rock-salt TaC [Fm-3m], Au on Ta's site
functional: PBEsol
remark: a doubtful electronic state; it may have changed its form; not checked against measurements
change in formation energy at +2% biaxial strain in the (001) plane: -369 meV

gaseous GaC9H21S3, the monomer of Ga2(C3H7S)6 (C3H7S has SMILES CC(C)[S-]), from the crystal with space group P-1, 1 formula unit per primitive cell, hypothetical packing copied from the Al analogue, an ordered model of a disordered crystal
functional: rev-vdW-DF2
lowest harmonic wavenumber: 21 cm-1

Ru(0001), with a quarter layer of O in hcp hollows (2×2), band of the rock of CH3 bonded to three Ru (the lower in wavenumber of 2 such; one mode per cell) at the reacting site after the step AlMe3 → AlMe2* + Me*, 1.0 nm² cell
functional: PBEsol
remark: not checked against measurements; the product may have lower forms
infrared intensity (per cell, field normal to the surface): 0.1 km/mol

unpassivated clean GaAs(110) surface, reaction PH3(g) → PH2* + H* (dissociative adsorption; PH2 goes to the In atom and H to the As atom) at two bonded surface atoms (bare In and bare As), in-plane supercell area 1.35 nm²
functional: rev-vdW-DF2//r²SCAN+rVV10
remark: not checked against measurements
reaction energy (from the separated reactants to the product): -0.34 eV

Si3Ge (P-4m2) with B on 1.04% of the Si sites (3.8×10²⁰ cm⁻³), ordered alloy, periodic array of neutral dopants, site beside 4 Si, at the undoped r2SCAN lattice, site symmetry -42m, no spin-orbit coupling
functional: LAK on r²SCAN geometries
remark: not checked against measurements; another form is close in energy, and other methods may prefer it
shift of the valence band edge on doping (aligned at the host's cores): 0.047 eV
spectral weight kept by the valence band edge: 99 %
share of the valence band edge on B: 1.1 %
shift of the conduction band edge on doping (aligned at the host's cores): 0.018 eV
spectral weight kept by the conduction band edge: 100 %
share of the conduction band edge on B: 0.0 %

amorphous In-Ga-Zn-O (In:Ga:Zn = 1:1:2), O atom (bonded to 1 Ga and 2 Zn; 2.35 Å from the defect) at an O vacancy holding two H (charge +2; as one H on metal and a hydroxyl; the missing O was bonded to 1 Ga and 2 Zn; nearest metals Ga at 1.9 Å, Zn at 2.0 Å, Zn at 2.5 Å, Ga at 3.3 Å and Zn at 3.4 Å)
functional: r2SCAN
remark: such values missed their lab check; a learned potential made the glass
quadrupole coupling C_Q of ¹⁷O: 4.44 MHz
field-gradient asymmetry η: 0.33

bixbyite In2O3 [Ia-3], Os on In's site, on the In site with 6 O neighbours at a mean 2.18 Å, net spin 3 μB at charge +2 and 2 μB at charge +1
functional: DD-r²SCAN
remark: such values missed their lab check
vertical emission energy if radiative (electron capture at charge +2): 0.15 eV
vertical photoionization energy (electron release from charge +1): 1.74 eV

amorphous In-Ga oxide (In:Ga = 1:2), O atom (bonded to 1 In and 2 Ga; 2.73 Å from the defect) at an O vacancy holding one H (charge +1; as H on metal; the missing O was bonded to 2 In and 1 Ga; nearest metals Ga at 1.7 Å, In at 2.1 Å, In at 2.3 Å, Ga at 3.4 Å and Ga at 3.5 Å)
functional: r2SCAN
remark: not checked against measurements; a learned potential made the glass; without the cell's charged background, about 0.2 eV higher per unit of positive charge; with the core hole its sign may differ
initial-state O 1s binding-energy shift (relative to its element's mean in the defect-free film): 0.87 eV
initial-state O 1s binding-energy shift (relative to the same atom without the defect): 0.52 eV

gaseous AsMe2Ph, name: dimethyl(phenyl)arsine
functional: G0W0@ωB97X-D3(BJ)//ωB97X-D3(BJ)
binding energy of occupied level 13 (counted from the highest, with levels of like energy grouped): 17.9 eV
binding energy of occupied level 14 (counted from the highest, with levels of like energy grouped): 19.6 eV

ordered GeSe0.25S0.75 [P-1, no. 2], copper substituting for germanium, chemically ordered alloy, 2i position bonded to 2 sulfur and 1 selenium atoms at 2.48 Å on average, referenced to the pure elemental phases
functional: rev-vdW-DF2 with HSE06 band edges
remark: not checked against measurements
formation energy with Fermi level in mid gap: 0.42 eV
most stable charge with Fermi level in mid gap: -1 e

wurtzite aluminum nitride [P6_3mc, no. 186], defect pair of gallium substituting for aluminum and titanium substituting for aluminum, charge 0, spin 1/2, about C1 symmetry, nucleus: Al with 4 N at 1.87 to 1.89 Å, 3.19 Å from the atom with the most spin
functional: DD-PBE0 on HSE06 geometries
quadrupole coupling eQVzz/h of ²⁷Al: 1.89 MHz
net spin on the atom (in its Voronoi cell): 0.004 electrons

clean GaAs(110), etch step *Ga + *AsH2 + HCl(g) → *Ga-Cl + AsH3(g) (HCl turning AsH2 into AsH3; once the site has reacted with 2 HCl), A_cell = 1.35 nm²
functional: transition-state theory on r²SCAN+rVV10
remark: not checked against measurements; a lower path may exist; the products lie above the transition state
log10 of the rate of crossing the barrier in s⁻¹ (from the gas at 1 Torr, per free site, 25 °C): 0.2
log10 of the rate of crossing the barrier in s⁻¹ (from the gas at 1 Torr, per free site, 250 °C): 1.4
log10 of the rate of crossing the barrier in s⁻¹ (from the gas at 1 Torr, per free site, 600 °C): 2.2
log10 of the rate constant of crossing the barrier in s⁻¹ (from the adsorbed state, 25 °C): 1.3
log10 of the rate constant of crossing the barrier in s⁻¹ (from the adsorbed state, 250 °C): 6.3
log10 of the rate constant of crossing the barrier in s⁻¹ (from the adsorbed state, 600 °C): 9.0

the aqueous cleavage of the B-N bond of B(NH2)2-NHB(NH2)2 (a cluster model of boron nitride) by acid hydrolysis with H3O⁺, 3 further explicit waters, etchant at 1 mol/L, associative path
functional: r²SCAN-D4/SMD//B3LYP-D4
remark: this method missed its lab check; probably overstates the barrier, as another protonated group would leave first
Gibbs energy barrier at 25 °C (largest rise from the reactants or any minimum reached first): 46.6 kJ/mol
log10 of the Eyring rate per bond in s⁻¹ (25 °C, 1 mol/L of etchant): 4.6

cubic yttrium oxide [Ia-3, no. 206], defect pair of aluminum substituting for yttrium and silicon substituting for yttrium, charge 0, spin 1/2, on the Y site with 6 O at a mean 2.28 Å and the Y site with 6 O at a mean 2.28 Å, about C1 symmetry, nucleus: O with 1 Si at 1.66 Å and 3 Y at 2.47 to 2.79 Å, 2.72 Å from the atom with the most spin
functional: HSE06
remark: this charge is never the stable one
principal ¹⁷O hyperfine value (smallest in size): -33.2 MHz
principal ¹⁷O hyperfine value (middle in size): -33.6 MHz
principal ¹⁷O hyperfine value (largest in size): -39.3 MHz
core-polarization part of the isotropic ¹⁷O hyperfine coupling: 0.78 MHz

bare monoclinic HfO2(-111), F atom (in F4Ta; bonded to Ta; one of 2 alike) of reacted TaF5 (split into F4Ta (on Hf and O) and F (on Hf)), coverage 0.76 per nm²
functional: r²SCAN ΔSCF on r²SCAN+rVV10 geometries
remark: not checked against measurements; other products may be lower
core-level F 1s binding-energy shift (relative to F bonded to Ta in gaseous TaF5, a mean over 5 such atoms): -3.11 eV
initial-state part of the F 1s shift (relative to F bonded to Ta in gaseous TaF5, a mean over 5 such atoms): -1.59 eV
final-state (screening) part of the F 1s shift (relative to F bonded to Ta in gaseous TaF5, a mean over 5 such atoms): -1.52 eV

surface reaction SiH3N(CH3)2* → SiH2N(CH3)2* + H* on silicon-terminated Mo3Si(110) precovered with 3.0 CO/nm², slab cell with a surface area of 1.35 nm²
functional: harmonic transition-state theory on optB88-vdW//rev-vdW-DF2
remark: the same calculation in rev-vdW-DF2 missed its lab check on clean surfaces' barriers; may be too fast, as any rise to the separated fragments isn't counted
log10 of the forward rate constant in s⁻¹ (200 °C): 12.4
log10 of the forward rate constant in s⁻¹ (300 °C): 12.6
log10 of the forward rate constant in s⁻¹ (400 °C): 12.7
log10 of the reaction probability per collision from the gas (300 °C, if the layer doesn't block it): 0.0

Cl–H bond scission in adsorbed HCl on Rh(211) with a Cl precoverage of 5.6 × 10^14 cm⁻², slab cell with a surface area of 1.07 nm²
functional: RPBE//rev-vdW-DF2
reverse activation barrier from the separately adsorbed products: 0.50 eV

clean m-ZrO2(-111), C atom (in C12H10Co2O6; bonded to 3 C and Co) of reacted dicobalt hexacarbonyl tert-butylacetylene (rearranged), 0.75 nm⁻² coverage
functional: r²SCAN ΔSCF on r²SCAN+rVV10 geometries
remark: its lab check passed, but had no case like this; other products may be lower
core-level C 1s binding energy (from the vacuum level of the adsorbate-free surface, calibrated to one measured line): 290.23 eV

dimerized silicon (100)-(2×1) with one Si–H bond per dimer atom, reaction Si-H* + SiH2(NMe2)2 → Si-SiH2(NMe2)* + HNMe2 (ligand exchange on a hydrogen-ended surface), A_cell = 1.18 nm²
functional: transition-state theory on HSE06-D3(BJ)//r²SCAN+rVV10 with a ωB97M-V cluster correction
remark: not checked against measurements; a higher saddle may lie on the way
log10 of the rate constant of crossing the barrier in s⁻¹ (from the adsorbed state, 100 °C): -4.4
log10 of the rate constant of crossing the barrier in s⁻¹ (from the adsorbed state, 200 °C): -0.9
log10 of the rate constant of crossing the barrier in s⁻¹ (from the adsorbed state, 300 °C): 1.4
log10 of the rate constant of crossing the barrier in s⁻¹ (from the adsorbed state, 400 °C): 3.0

polar orthorhombic (Pca21) HfO2 with Gd on 6.25% of the cation sites and compensating vacancies on 1.56% of the O sites, ε = -2% (biaxial), (001) film, Hf30Gd2O63 SQS supercell, uniform P reversal along the tetragonal-mediated path
functional: r²SCAN+rVV10
remark: not checked against measurements
switching barrier: 65.1 meV per formula unit
energy of the reversed state relative to the start, with the dopants left in place: 27.7 meV per formula unit
spontaneous polarization (half the charge switched along c): 54.4 μC/cm²

α-alumina, nickel at an interstitial site, charge +2, spin 1, about S6 symmetry, nucleus: Al with 6 O at 1.82 to 1.98 Å and 1 Ni at 2.24 Å, 2.24 Å from the atom with the most spin, mean of 2 alike
functional: PBEsol on HSE06 geometries
quadrupole coupling eQVzz/h of ²⁷Al: -2.62 MHz
net spin on the atom (in its Voronoi cell): -0.005 electrons

otherwise H-terminated Ge(001)-(2×1), reaction BCl2* + H* → BCl* + HCl(g) (elimination from an adsorbed fragment; the group's Cl leaves with the other site's H, and its B atom bonds to that site) at the two atoms of one dimer (Ge-BCl2 and Ge-H), in-plane supercell area 2.56 nm²
functional: rev-vdW-DF2//r²SCAN+rVV10
remark: not checked against measurements
activation barrier: 2.22 eV

amorphous-phase La2Hf2O7, reaction Hf-O + NH3 → Hf-NH2 + H-O of one molecule with one Hf-O bond, at one 2.03 Å bond of the attacked HfO6 unit, selected for low transition-state energy, the leaving O bound to 1 Hf and 3 La at 87°, 95° and 96° from the bond
functional: r²SCAN+rVV10
remark: a learned potential made the glass
calculated gap of the cell at Γ (before the molecule comes): 4.23 eV

wurtzite zinc oxide, defect pair of indium substituting for zinc and sodium substituting for zinc, charge 0, Cs symmetry, local vibrational mode: the only one, in a phonon gap
functional: HSE06 at r²SCAN's lattice
remark: its lab check passed, but had no case like this
harmonic wavenumber: 286 cm-1